| compound | space group | functional | bulk modulus K [GPa] |
|---|---|---|---|
| LuUO4 | P4/mmm, #123 | r2SCAN meta-GGA | 216 |